Q: What does LDA give for the Y-Zr-Ni compound YZr2Ni2 (I4/mmm) (cell parameters taken from YTa2Ni2)?
A: The D(E) averaged from about 0.2 eV below to about 0.2 eV above EF is 1.228 states/eV per atom.

Q: What does HSE06 give for W3MoGeSi7 (P4mm)?
A: The calculated band gap is 0.0 eV.

Task: estimate the WC result for SrYAl4 (I-4m2).
Answer: formation energy per atom -0.3 eV per atom

Task: estimate the r2SCAN result for Au2ZnSnS3Te (Cm) (cell parameters taken from Au2CdSnS3Te) (remark: without LO-TO splitting).
Answer: ω_max(Γ) 324 cm⁻¹